Calculations on the (111) facet of GaBi₂Te in P4/mmm, tetragonal with r2SCAN+rVV10 (remark: perhaps lowered by a distortion) yield an E_surf of 0.33 J/m².
When MgO (Fm-3m) is measured, the bulk modulus is 167 GPa (rock-salt, extrapolated to the athermal limit). Calculations on rock-salt MgO with r2SCAN+U+rVV10 yield a bulk modulus of 170 GPa.
Calculations on B20 NiSi in P213 with isotropic Eliashberg theory in r2SCAN yield a superconducting critical temperature T_c from the isotropic Eliashberg equations of 0.0 K.
Calculations on the (010) facet of RbHfF₅ in Cmce, orthorhombic with DFT-r2SCAN yield an E_surf of 0.33 J/m².
Calculations on the (001) facet of CuIn₃P₂S₂ in P4̄m2, tetragonal with DFT-r2SCAN yield an E_surf of 0.28 J/m².
Calculations on Cu₃Be in P4/mmm, tetragonal with DFT-r2SCAN yield a volume per atom of 10.5 Å³/atom.
Calculations on ZnWO₄ in P2/c, monoclinic (temperature: 300, mass of: W, mass: 65.4) with Boltzmann equation in r2SCAN, with W's mass set to 65.4 yield a directionally averaged κ_L at 300 K from the r2SCAN phonon BTE with one element's mass altered of 4.66 W/(m K), a maximum directional κ_L at 300 K from the r2SCAN phonon Boltzmann transport equation with one element's mass modified of 6.80 W/(m K), a minimum over directions of the lattice thermal conductivity κ_l at 300 K from r2SCAN Boltzmann transport with mass substitution on one element of 2.84 W/(m K), a lattice thermal conductivity anisotropy κ_max/κ_min at 300 K with one element's mass changed (BTE, r2SCAN) of 2.39, an isotopically pure average lattice thermal conductivity at 300 K (r2SCAN, BTE, one element's mass changed) of 4.70 W/(m K) and an average frequency-normalised phonon broadening at 300 K from Boltzmann transport in r2SCAN with a modified mass for one element of 2.54 %.
Calculations on CsCr₂Se₄ in P2/m, monoclinic with DFT-r2SCAN yield a volumetric mass density of 4.65 g cm⁻³, an energy above the convex hull of competing phases of 28 meV atom⁻¹, a cohesive energy per atom of 3.49 eV per atom and a D(E_F) of 0.35 per eV per atom.
Calculations on the (111̄) facet of Ba₅YO₆ in C2/m, monoclinic with r2SCAN+rVV10 yield an E_surf of 0.68 J/m².
With r2SCAN, from the Fermi surface, we obtain for Zr₂AsS in R3m, rhombohedral an average Drude plasma frequency of 3.57 eV.
Calculations on Sn₂MoO₆ in P4₂/mnm, tetragonal with HSEsol yield a computed minimum direct band gap of 1.81 eV, a computed band-gap energy (incl. SOC) of 1.81 eV, a volumetric mass density of 6.84 g cm⁻³ and an energy above the convex hull of competing phases of 48 meV atom⁻¹.
Calculations on Ag₂MgGeSe₄ in I4̄, tetragonal with DFT-r2SCAN yield a volumetric mass density of 5.06 g cm⁻³, an energy above the convex hull of competing phases of 10 meV atom⁻¹ and a cohesive energy per atom of 3.23 eV per atom.